AuPt5Ca8 (I-4, #82) by optPBE-vdW => electronic density of states near the Fermi level (within about 0.4 eV) 0.395 states/eV per atom
ZnBaO2 (Cmcm, #63), neutral Zn vacancy defect (Vac_Zn), 32 atoms per supercell by r2SCAN => total spin magnetic moment of the cell 2 Bohr magnetons, highest spin moment of any atom 0.263 Bohr magnetons
Sn5CdTe2S4 (C2/m, #12) by PBEsol => mean atomic volume 25.6 Å³/atom
Nb2TaC2 (R-3m, #166), (11-20) surface plane, film 4.7 angstroms in thickness by HSEsol+SOC => electronic density of states near the Fermi level (within about 0.2 eV) 0.543 states/eV per atom
stannite-type ZnCu2SiTe4, substitutional Pb on the Si site (Pb_Si), site fraction 1/5 by DSH (remark: doubtful) => calculated maximum bandgap in the neighbourhood of the Fermi energy 0.799 eV, calculated highest occupied to lowest unoccupied eigenvalue gap 0.799 eV [measured: undoped ZnCu2SiTe4 (tetragonal, I-42m): band gap 1.47 eV]
Mn5Si3-type Y5Si3, substitutional Co on the Si site (Co_Si), site fraction 1/12 by HSE06 => electronic density of states near the Fermi level (within about 0.4 eV) 0.473 states/eV per atom
W3Ti (R-3m, #166), substitutional Re on the W site (Re_W), site fraction 1/24 by HSE12s => electronic density of states near the Fermi level (within about 0.4 eV) 0.617 states/eV per atom
Hf2Si (I4/mcm), Ta substituting for Hf, 1 in 16 by r²SCAN+SOC (remark: doubtful: it includes the strain energy of another functional's geometry) => energy of substitution 0.24 eV
Sn2Zn3Pt2 (P6_3/mmc, #194), neutral interstitial Zn (Zn_i), 42 atoms per supercell by r2SCAN => electronic density of states near the Fermi level (within about 0.4 eV) 0.238 states/eV per atom
LaRbSiC4N8 (I-4, #82), neutral N vacancy defect (Vac_N) (2-fold site), 30-atom cell, chemical potentials of the pure elements by PBEsol (remark: doubtful: the cell isn't fully relaxed) => formation energy E_f 3.37 eV
InRu2Ta (P4/mmm, #123), (110) surface plane, film 4.5 angstroms in thickness by r2SCAN => work function Φ 4.56 eV
CrEuO4 (I4_1/amd, #141), (100) surface plane, film 10.9 angstroms in thickness by PBEsol => work function Φ 4.70 eV
NaCl-type MgSe, substitutional P on the Mg site (P_Mg), site fraction 1/16 by SCAN+rVV10 => calculated maximum bandgap in the neighbourhood of the Fermi energy 1.051 eV, calculated highest occupied to lowest unoccupied eigenvalue gap 1.004 eV [measured: undoped MgSe (zincblende, F-43m): band gap 4.0 eV]
Ru5V4Zr (P4/mmm, #123), (110) surface plane, film 8.4 angstroms in thickness by GAM => work function Φ 4.32 eV
CuGaOS (P21/c), (110) surface, 8.9 Å film by HSE06 => calculated direct band gap 2.375 eV
AlGaSrSe4 (P4/nbm, #125), (101) surface plane, film 12.0 angstroms in thickness by BEEF-vdW => calculated direct band gap 1.946 eV
NiCdRb2F6 (Fm-3m, #225), substitutional Fe on the Ni site (Fe_Ni), site fraction 1/4 by PBEsol (remark: not the ground state) => total spin magnetic moment of the cell 10 Bohr magnetons, highest spin moment of any atom 3.689 Bohr magnetons
MgCd3S2Se2 (R3m) by AM05 (remark: doubtful: it includes the strain energy of another functional's geometry) => formation energy per atom -0.76 eV atom⁻¹
SnTi3C (P4/mbm, #127), (100) surface plane, film 11.8 angstroms in thickness by PBEsol => work function Φ 2.93 eV
Al5P4As (Cm), neutral P-on-As antisite, 50-atom cell, from the pure elements by r2SCAN => formation energy E_f -0.25 eV
Cd5PbSe6 (R3, #146), substitutional Sb on the Se site (Sb_Se) (site 2 of 4), site fraction 1/24 by r2SCAN => unit-cell edge length a 7.715 Å, unit-cell edge length c 21.27 Å, doped-site bond distance d_avg, averaged over the 4 nearest neighbours 2.757 Å, change in cell volume per atom 0.333 %
FeCd4OTe2Se2 (C2, #5) by r2SCAN => highest spin moment of any atom 3.405 Bohr magnetons, energy relative to the composition-weighted average of Cd4FeOSe4 and Cd4FeOTe4 in their I-4 forms 7.609 meV atom⁻¹
B2 RhSm by v2-sregTM => electronic density of states near the Fermi level (within about 0.4 eV) 2.377 states/eV per atom, spin polarisation of the electronic states near the Fermi level 78.14 %, highest spin moment of any atom 5.251 Bohr magnetons
Cu2ZnGa2Se3S2 (Cm) by MACE-MPA-0 (machine-learned potential) => mean atomic volume 21.5 Å³/atom